Calculated properties

| Formula | System | Theory | Remark | Result |
|---|---|---|---|---|
| gaseous SiMe3(vinyl) | name: vinyltrimethylsilane | G0W0@ωB97X-D3(BJ)//ωB97X-D3(BJ) | - | EB of occupied level 1 (numbered from the HOMO, degenerate levels grouped) 10.0 eV; EB of occupied level 2 (numbered from the HOMO, degenerate levels grouped) 10.9 eV; EB of occupied level 3 (numbered from the HOMO, degenerate levels grouped) 11.2 eV; EB of occupied level 4 (numbered from the HOMO, degenerate levels grouped) 13.6 eV; EB of occupied level 5 (numbered from the HOMO, degenerate levels grouped) 13.8 eV; EB of occupied level 6 (numbered from the HOMO, degenerate levels grouped) 14.3 eV |
| gaseous GeCl3(StBu) | name: (tert-butanethiolato)trichlorogermane | G0W0@ωB97X-D3(BJ)//ωB97X-D3(BJ) | - | EB of occupied level 1 (numbered from the HOMO, degenerate levels grouped) 9.8 eV; EB of occupied level 2 (numbered from the HOMO, degenerate levels grouped) 11.1 eV; EB of occupied level 3 (numbered from the HOMO, degenerate levels grouped) 11.8 eV; EB of occupied level 4 (numbered from the HOMO, degenerate levels grouped) 12.4 eV; EB of occupied level 5 (numbered from the HOMO, degenerate levels grouped) 12.8 eV; EB of occupied level 6 (numbered from the HOMO, degenerate levels grouped) 13.5 eV |
| gaseous Ni(CO)2(PMe3) | name: dicarbonyl(trimethylphosphine)nickel | G0W0@ωB97X-D3(BJ)//ωB97X-D3(BJ) | not checked against measurements | EB of occupied level 1 (numbered from the HOMO, degenerate levels grouped) 7.3 eV; EB of occupied level 2 (numbered from the HOMO, degenerate levels grouped) 7.3 eV; EB of occupied level 3 (numbered from the HOMO, degenerate levels grouped) 7.3 eV; EB of occupied level 4 (numbered from the HOMO, degenerate levels grouped) 7.5 eV; EB of occupied level 5 (numbered from the HOMO, degenerate levels grouped) 7.8 eV; EB of occupied level 6 (numbered from the HOMO, degenerate levels grouped) 10.3 eV |
| gaseous H2S | name: hydrogen sulfide | G0W0@ωB97X-D3(BJ)//ωB97X-D3(BJ) | - | EB of occupied level 1 (numbered from the HOMO, degenerate levels grouped) 10.4 eV; EB of occupied level 2 (numbered from the HOMO, degenerate levels grouped) 13.4 eV; EB of occupied level 3 (numbered from the HOMO, degenerate levels grouped) 15.7 eV |
| gaseous AsOCl3 | name: trichlorooxoarsenic | G0W0@ωB97X-D3(BJ)//ωB97X-D3(BJ) | - | EB of occupied level 1 (numbered from the HOMO, degenerate levels grouped) 11.6 eV; EB of occupied level 2 (numbered from the HOMO, degenerate levels grouped) 12.6 eV; EB of occupied level 3 (numbered from the HOMO, degenerate levels grouped) 12.9 eV; EB of occupied level 4 (numbered from the HOMO, degenerate levels grouped) 13.1 eV; EB of occupied level 5 (numbered from the HOMO, degenerate levels grouped) 13.6 eV; EB of occupied level 6 (numbered from the HOMO, degenerate levels grouped) 15.0 eV |
| gaseous TiClBr3 | name: tribromochlorotitanium | G0W0@ωB97X-D3(BJ)//ωB97X-D3(BJ) | not checked against measurements | EB of occupied level 1 (numbered from the HOMO, degenerate levels grouped) 10.8 eV; EB of occupied level 2 (numbered from the HOMO, degenerate levels grouped) 11.0 eV; EB of occupied level 3 (numbered from the HOMO, degenerate levels grouped) 12.0 eV; EB of occupied level 4 (numbered from the HOMO, degenerate levels grouped) 12.5 eV; EB of occupied level 5 (numbered from the HOMO, degenerate levels grouped) 12.8 eV; EB of occupied level 6 (numbered from the HOMO, degenerate levels grouped) 12.9 eV |
| gaseous SnS2 | name: tin disulfide | G0W0@ωB97X-D3(BJ)//ωB97X-D3(BJ) | - | EB of occupied level 1 (numbered from the HOMO, degenerate levels grouped) 9.7 eV |
| gaseous RuMe | name: methylruthenium | G0W0@ωB97X-D3(BJ)//ωB97X-D3(BJ) | not checked against measurements | EB of occupied level 1 (numbered from the HOMO, degenerate levels grouped) 7.2 eV; EB of occupied level 2 (numbered from the HOMO, degenerate levels grouped) 7.4 eV; EB of occupied level 3 (numbered from the HOMO, degenerate levels grouped) 8.7 eV; EB of occupied level 4 (numbered from the HOMO, degenerate levels grouped) 9.4 eV; EB of occupied level 5 (numbered from the HOMO, degenerate levels grouped) 9.5 eV; EB of occupied level 6 (numbered from the HOMO, degenerate levels grouped) 10.6 eV |
| gaseous RuF2(CO)4 | name: tetracarbonyldifluororuthenium | G0W0@ωB97X-D3(BJ)//ωB97X-D3(BJ) | not checked against measurements | EB of occupied level 1 (numbered from the HOMO, degenerate levels grouped) 10.0 eV; EB of occupied level 2 (numbered from the HOMO, degenerate levels grouped) 10.6 eV; EB of occupied level 3 (numbered from the HOMO, degenerate levels grouped) 11.8 eV; EB of occupied level 4 (numbered from the HOMO, degenerate levels grouped) 12.6 eV; EB of occupied level 5 (numbered from the HOMO, degenerate levels grouped) 12.8 eV; EB of occupied level 6 (numbered from the HOMO, degenerate levels grouped) 12.9 eV |
| gaseous Ta(NtBu)F | name: (tert-butylimido)fluorotantalum | G0W0@ωB97X-D3(BJ)//ωB97X-D3(BJ) | not checked against measurements; spin-contaminated | EB of occupied level 1 (numbered from the HOMO, degenerate levels grouped) 7.3 eV; EB of occupied level 2 (numbered from the HOMO, degenerate levels grouped) 9.9 eV; EB of occupied level 3 (numbered from the HOMO, degenerate levels grouped) 12.3 eV; EB of occupied level 4 (numbered from the HOMO, degenerate levels grouped) 12.6 eV; EB of occupied level 5 (numbered from the HOMO, degenerate levels grouped) 13.2 eV; EB of occupied level 6 (numbered from the HOMO, degenerate levels grouped) 14.0 eV |
| gaseous CHFCl | name: chlorofluoromethyl radical | G0W0@ωB97X-D3(BJ)//ωB97X-D3(BJ) | not checked against measurements | EB of occupied level 1 (numbered from the HOMO, degenerate levels grouped) 9.4 eV; EB of occupied level 2 (numbered from the HOMO, degenerate levels grouped) 12.7 eV; EB of occupied level 3 (numbered from the HOMO, degenerate levels grouped) 12.9 eV; EB of occupied level 4 (numbered from the HOMO, degenerate levels grouped) 13.6 eV; EB of occupied level 5 (numbered from the HOMO, degenerate levels grouped) 14.6 eV; EB of occupied level 6 (numbered from the HOMO, degenerate levels grouped) 16.6 eV |
| gaseous Sn(O)Me | name: methyloxotin | G0W0@ωB97X-D3(BJ)//ωB97X-D3(BJ) | not checked against measurements | EB of occupied level 1 (numbered from the HOMO, degenerate levels grouped) 9.1 eV; EB of occupied level 2 (numbered from the HOMO, degenerate levels grouped) 10.5 eV; EB of occupied level 3 (numbered from the HOMO, degenerate levels grouped) 10.8 eV; EB of occupied level 4 (numbered from the HOMO, degenerate levels grouped) 11.3 eV; EB of occupied level 5 (numbered from the HOMO, degenerate levels grouped) 11.4 eV; EB of occupied level 6 (numbered from the HOMO, degenerate levels grouped) 12.8 eV |